{"formula": "triclinic Mn3Cr(PO4)4", "sg": "P-1", "case": "temperature: 300", "xc": "r2SCAN+U", "remark": "without scattering by spins", "maximum directional κL at 300 K from the r2SCAN+U phonon Boltzmann transport equation [W/m-K]": 5.36, "orientation-averaged κph at 300 K with all elements monoisotopic (Boltzmann transport, r2SCAN with a Hubbard U correction) [W/m-K]": 4.37, "r2SCAN+U phonon thermal conductivity in the a direction at 300 K from Boltzmann transport theory [W/m-K]": 4.61, "r2SCAN+U phonon thermal conductivity in the b direction at 300 K from the Boltzmann transport equation [W/m-K]": 4.78, "κL along c at 300 K (r2SCAN+U, phonon BTE) [W/m-K]": 3.54}
{"formula": "alpha-MgSO4", "case": "temperature: 300", "xc": "r2SCAN+U+rVV10", "maximum directional κL at 300 K from the r2SCAN+U phonon Boltzmann transport equation [W/m-K]": 14.68, "orientation-averaged κph at 300 K with all elements monoisotopic (Boltzmann transport, r2SCAN with a Hubbard U correction) [W/m-K]": 10.85, "four-phonon contribution to the total scattering rate of heat-carrying phonons at 300 K (BTE, r2SCAN+U) [%]": 9.1, "r2SCAN+U BTE phonon MFP at 50% thermal conductivity accumulation at 300 K [nm]": 21.0, "r2SCAN+U phonon thermal conductivity in the a direction at 300 K from Boltzmann transport theory [W/m-K]": 14.68, "r2SCAN+U phonon thermal conductivity in the b direction at 300 K from the Boltzmann transport equation [W/m-K]": 8.87}
{"formula": "LuWO4", "sg": "P-1", "case": "temperature: 300", "xc": "r2SCAN+U", "maximum directional κL at 300 K from the r2SCAN+U phonon Boltzmann transport equation [W/m-K]": 5.26, "orientation-averaged κph at 300 K with all elements monoisotopic (Boltzmann transport, r2SCAN with a Hubbard U correction) [W/m-K]": 4.90, "four-phonon contribution to the total scattering rate of heat-carrying phonons at 300 K (BTE, r2SCAN+U) [%]": 4.4, "r2SCAN+U BTE phonon MFP at 50% thermal conductivity accumulation at 300 K [nm]": 16.8, "r2SCAN+U phonon thermal conductivity in the a direction at 300 K from Boltzmann transport theory [W/m-K]": 4.85, "r2SCAN+U phonon thermal conductivity in the b direction at 300 K from the Boltzmann transport equation [W/m-K]": 4.87}
{"formula": "orthorhombic LaMoO3", "sg": "Pnma", "case": "temperature: 300, grain: 50", "xc": "r2SCAN+U", "remark": "without scattering by spins", "maximum directional κL at 300 K from the r2SCAN+U phonon Boltzmann transport equation [W/m-K]": 5.33, "orientation-averaged κph at 300 K with all elements monoisotopic (Boltzmann transport, r2SCAN with a Hubbard U correction) [W/m-K]": 5.27, "r2SCAN+U phonon thermal conductivity in the a direction at 300 K from Boltzmann transport theory [W/m-K]": 5.32, "r2SCAN+U phonon thermal conductivity in the b direction at 300 K from the Boltzmann transport equation [W/m-K]": 5.01, "κL along c at 300 K (r2SCAN+U, phonon BTE) [W/m-K]": 5.33}
{"formula": "Li5VSi2O8", "sg": "P21", "case": "temperature: 300", "xc": "r2SCAN+U", "remark": "without scattering by spins", "maximum directional κL at 300 K from the r2SCAN+U phonon Boltzmann transport equation [W/m-K]": 5.78, "orientation-averaged κph at 300 K with all elements monoisotopic (Boltzmann transport, r2SCAN with a Hubbard U correction) [W/m-K]": 5.28, "r2SCAN+U phonon thermal conductivity in the a direction at 300 K from Boltzmann transport theory [W/m-K]": 5.23, "r2SCAN+U phonon thermal conductivity in the b direction at 300 K from the Boltzmann transport equation [W/m-K]": 5.78, "κL along c at 300 K (r2SCAN+U, phonon BTE) [W/m-K]": 4.92}
{"formula": "orthorhombic PbZnVO4(OH)", "sg": "P2_12_12_1", "case": "temperature: 300", "xc": "r2SCAN+U", "maximum directional κL at 300 K from the r2SCAN+U phonon Boltzmann transport equation [W/m-K]": 1.18, "orientation-averaged κph at 300 K with all elements monoisotopic (Boltzmann transport, r2SCAN with a Hubbard U correction) [W/m-K]": 1.11, "four-phonon contribution to the total scattering rate of heat-carrying phonons at 300 K (BTE, r2SCAN+U) [%]": 16.1, "r2SCAN+U BTE phonon MFP at 50% thermal conductivity accumulation at 300 K [nm]": 8.7, "r2SCAN+U phonon thermal conductivity in the a direction at 300 K from Boltzmann transport theory [W/m-K]": 0.99, "r2SCAN+U phonon thermal conductivity in the b direction at 300 K from the Boltzmann transport equation [W/m-K]": 1.18}
{"formula": "NiGeTeO6", "sg": "P312", "case": "temperature: 300", "xc": "r2SCAN+U", "remark": "without scattering by spins", "maximum directional κL at 300 K from the r2SCAN+U phonon Boltzmann transport equation [W/m-K]": 16.20, "orientation-averaged κph at 300 K with all elements monoisotopic (Boltzmann transport, r2SCAN with a Hubbard U correction) [W/m-K]": 14.74, "r2SCAN+U phonon thermal conductivity in the a direction at 300 K from Boltzmann transport theory [W/m-K]": 16.20, "r2SCAN+U phonon thermal conductivity in the b direction at 300 K from the Boltzmann transport equation [W/m-K]": 16.20, "κL along c at 300 K (r2SCAN+U, phonon BTE) [W/m-K]": 10.82}
{"formula": "trigonal Sc2MoO6", "sg": "P321", "case": "temperature: 300", "xc": "r2SCAN+U", "maximum directional κL at 300 K from the r2SCAN+U phonon Boltzmann transport equation [W/m-K]": 3.07, "orientation-averaged κph at 300 K with all elements monoisotopic (Boltzmann transport, r2SCAN with a Hubbard U correction) [W/m-K]": 2.96, "four-phonon contribution to the total scattering rate of heat-carrying phonons at 300 K (BTE, r2SCAN+U) [%]": 8.0, "r2SCAN+U BTE phonon MFP at 50% thermal conductivity accumulation at 300 K [nm]": 20.0, "r2SCAN+U phonon thermal conductivity in the a direction at 300 K from Boltzmann transport theory [W/m-K]": 2.88, "r2SCAN+U phonon thermal conductivity in the b direction at 300 K from the Boltzmann transport equation [W/m-K]": 2.88}
{"formula": "triclinic Gd3CuO6", "sg": "P-1", "case": "temperature: 300", "xc": "r2SCAN+U", "remark": "without scattering by spins", "maximum directional κL at 300 K from the r2SCAN+U phonon Boltzmann transport equation [W/m-K]": 4.01, "orientation-averaged κph at 300 K with all elements monoisotopic (Boltzmann transport, r2SCAN with a Hubbard U correction) [W/m-K]": 3.55, "r2SCAN+U phonon thermal conductivity in the a direction at 300 K from Boltzmann transport theory [W/m-K]": 3.71, "r2SCAN+U phonon thermal conductivity in the b direction at 300 K from the Boltzmann transport equation [W/m-K]": 3.92, "κL along c at 300 K (r2SCAN+U, phonon BTE) [W/m-K]": 3.04}
{"formula": "orthorhombic perovskite ScCrO3", "case": "temperature: 300", "xc": "r2SCAN+U", "remark": "without scattering by spins", "maximum directional κL at 300 K from the r2SCAN+U phonon Boltzmann transport equation [W/m-K]": 6.67, "orientation-averaged κph at 300 K with all elements monoisotopic (Boltzmann transport, r2SCAN with a Hubbard U correction) [W/m-K]": 5.97, "r2SCAN+U phonon thermal conductivity in the a direction at 300 K from Boltzmann transport theory [W/m-K]": 6.67, "r2SCAN+U phonon thermal conductivity in the b direction at 300 K from the Boltzmann transport equation [W/m-K]": 5.78, "κL along c at 300 K (r2SCAN+U, phonon BTE) [W/m-K]": 5.36}
{"formula": "tetragonal LiNiVO4", "sg": "P4_122", "case": "temperature: 300", "xc": "r2SCAN+U", "remark": "without scattering by spins", "maximum directional κL at 300 K from the r2SCAN+U phonon Boltzmann transport equation [W/m-K]": 6.49, "orientation-averaged κph at 300 K with all elements monoisotopic (Boltzmann transport, r2SCAN with a Hubbard U correction) [W/m-K]": 6.41, "r2SCAN+U phonon thermal conductivity in the a direction at 300 K from Boltzmann transport theory [W/m-K]": 6.31, "r2SCAN+U phonon thermal conductivity in the b direction at 300 K from the Boltzmann transport equation [W/m-K]": 6.31, "κL along c at 300 K (r2SCAN+U, phonon BTE) [W/m-K]": 6.49}
{"formula": "Bi2NiO6", "sg": "P312", "case": "temperature: 300, grain: 20", "xc": "r2SCAN+U", "maximum directional κL at 300 K from the r2SCAN+U phonon Boltzmann transport equation [W/m-K]": 4.96, "orientation-averaged κph at 300 K with all elements monoisotopic (Boltzmann transport, r2SCAN with a Hubbard U correction) [W/m-K]": 4.26, "four-phonon contribution to the total scattering rate of heat-carrying phonons at 300 K (BTE, r2SCAN+U) [%]": 10.4, "r2SCAN+U BTE phonon MFP at 50% thermal conductivity accumulation at 300 K [nm]": 16.5, "r2SCAN+U phonon thermal conductivity in the a direction at 300 K from Boltzmann transport theory [W/m-K]": 3.89, "r2SCAN+U phonon thermal conductivity in the b direction at 300 K from the Boltzmann transport equation [W/m-K]": 3.89}
{"formula": "orthorhombic GaVO4", "sg": "Cmcm", "case": "temperature: 300", "xc": "r2SCAN+U", "maximum directional κL at 300 K from the r2SCAN+U phonon Boltzmann transport equation [W/m-K]": 15.18, "orientation-averaged κph at 300 K with all elements monoisotopic (Boltzmann transport, r2SCAN with a Hubbard U correction) [W/m-K]": 12.75, "four-phonon contribution to the total scattering rate of heat-carrying phonons at 300 K (BTE, r2SCAN+U) [%]": 3.5, "r2SCAN+U BTE phonon MFP at 50% thermal conductivity accumulation at 300 K [nm]": 54.4, "r2SCAN+U phonon thermal conductivity in the a direction at 300 K from Boltzmann transport theory [W/m-K]": 15.18, "r2SCAN+U phonon thermal conductivity in the b direction at 300 K from the Boltzmann transport equation [W/m-K]": 11.82}
{"formula": "CoPtAsO6", "sg": "P312", "case": "temperature: 300", "xc": "r2SCAN+U", "maximum directional κL at 300 K from the r2SCAN+U phonon Boltzmann transport equation [W/m-K]": 26.07, "orientation-averaged κph at 300 K with all elements monoisotopic (Boltzmann transport, r2SCAN with a Hubbard U correction) [W/m-K]": 26.19, "four-phonon contribution to the total scattering rate of heat-carrying phonons at 300 K (BTE, r2SCAN+U) [%]": 1.5, "r2SCAN+U BTE phonon MFP at 50% thermal conductivity accumulation at 300 K [nm]": 94.4, "r2SCAN+U phonon thermal conductivity in the a direction at 300 K from Boltzmann transport theory [W/m-K]": 26.07, "r2SCAN+U phonon thermal conductivity in the b direction at 300 K from the Boltzmann transport equation [W/m-K]": 26.07}
{"formula": "betaII-Li2FeSiO4", "case": "temperature: 300", "xc": "r2SCAN+U", "remark": "without scattering by spins", "maximum directional κL at 300 K from the r2SCAN+U phonon Boltzmann transport equation [W/m-K]": 14.14, "orientation-averaged κph at 300 K with all elements monoisotopic (Boltzmann transport, r2SCAN with a Hubbard U correction) [W/m-K]": 10.14, "r2SCAN+U phonon thermal conductivity in the a direction at 300 K from Boltzmann transport theory [W/m-K]": 14.14, "r2SCAN+U phonon thermal conductivity in the b direction at 300 K from the Boltzmann transport equation [W/m-K]": 7.12, "κL along c at 300 K (r2SCAN+U, phonon BTE) [W/m-K]": 8.87}
{"formula": "monoclinic Li2NiO2F", "sg": "C2/m", "case": "temperature: 300, grain: 50", "xc": "r2SCAN+U", "remark": "without scattering by spins", "maximum directional κL at 300 K from the r2SCAN+U phonon Boltzmann transport equation [W/m-K]": 16.34, "orientation-averaged κph at 300 K with all elements monoisotopic (Boltzmann transport, r2SCAN with a Hubbard U correction) [W/m-K]": 9.78, "r2SCAN+U phonon thermal conductivity in the a direction at 300 K from Boltzmann transport theory [W/m-K]": 8.63, "r2SCAN+U phonon thermal conductivity in the b direction at 300 K from the Boltzmann transport equation [W/m-K]": 16.34, "κL along c at 300 K (r2SCAN+U, phonon BTE) [W/m-K]": 3.97}